compound & system & functional & remark & mean phonon-defect scattering rate (1 THz) [ns⁻¹] & mean phonon-defect scattering rate (1.5 THz) [ns⁻¹] & mean phonon-defect scattering rate (2 THz) [ns⁻¹] & mean phonon-defect scattering rate (3 THz) [ns⁻¹] & mean phonon-defect scattering rate (4 THz) [ns⁻¹] & mean phonon-defect scattering rate (6 THz) [ns⁻¹] \\
\hline
gallium mononitride & Fe_i, 1 × 10^20 defects per cm^3, each with charge +3 and 5 unpaired electrons, no phonon scattering by free carriers & r2SCAN + T-matrix and Boltzmann transport & this method missed its lab check on dopants that give free carriers; the defect's scattering is probably a little low; leaves out scattering by the defect's spin or reorientation & 0.094 & 0.60 & 2.7 & 110 & 130 & 130 \\